Calculated properties

Formula & Symmetry & Method & Result \\
\hline
Ti$_5$NiBPbSi & Pm, #6 & DFT (PBEsol) & average nearest-neighbor distance around Si (CN = 9) 2.583 Å; average nearest-neighbor distance around Pb (CN = 9) 2.801 Å \\
Ni$_2$Pd$_3$VSi$_2$Ge & Pm, #6 & DFT (PBEsol) & average nearest-neighbor distance around Si (CN = 9) 2.439 Å; average nearest-neighbor distance around Ge (CN = 9) 2.597 Å \\